Calculated properties

[HSE06] Ag2GeSiTe4 in Fmm2, Au-on-Ge substitution, 1 out of 4 (remark: doubtful: it includes the strain energy of another functional's geometry): substitution energy = 0.0 eV
[HSE06] PtSbSe in P3m1, As-on-Sb substitution, 1 out of 9: substitution energy = 0.2 eV
[MS-B86bl] Sc4AgCu2Ga in R-3m, Pd-on-Ag substitution, 1 out of 4 (remark: doubtful: it includes the strain energy of another functional's geometry): substitution energy = -1.3 eV
[PBEsol] Ca3Rh8In in R3m, Pd-on-Rh substitution (site 2 of 4), 1 out of 32: substitution energy = -0.5 eV
[PET-OMAD-S (machine-learned potential)] Mo3Ge4Si2 in C2/m, In-on-Ge substitution (next to 3 Ge, 5 Mo and 2 Si), 1 out of 12: substitution energy = 1.2 eV
[r2SCAN] TlCr3Se5 in P-1, Mn-on-Cr substitution (site 3 of 4), 1 out of 12 (remark: doubtful: it includes the strain energy of another functional's geometry): substitution energy = 0.3 eV
[r2SCAN] Sc5Si3 in P6_3/mcm, Y-on-Sc substitution (15-fold site), 1 out of 30: substitution energy = 0.2 eV
[PET-MAD-S 1.6 (machine-learned potential)] CdHgSe2 in I-42d, Br substituting for Se, 1 in 16: substitution energy = -0.5 eV
[PET-MAD-S 1.6 (machine-learned potential)] ordered Sn0.6Ge0.4 in Cm, In-on-Sn substitution (site 6 of 6), 1 out of 18: substitution energy = -0.2 eV
[r2SCAN+rVV10] Ca2LaFeO6 in R-3, Mn substituting for Fe, 1 in 4 (remark: not the ground state): substitution energy = -0.8 eV
[r2SCAN+SOC] La6CoTe2 in P31m, Y substituting for La (13-fold site), 1 in 18 (remark: doubtful: it includes the strain energy of another functional's geometry): substitution energy = 0.4 eV
[r2SCAN] Cd7S3Se2Te2 in Imm2, As-on-Te substitution, 1 out of 4 (remark: doubtful): substitution energy = 1.5 eV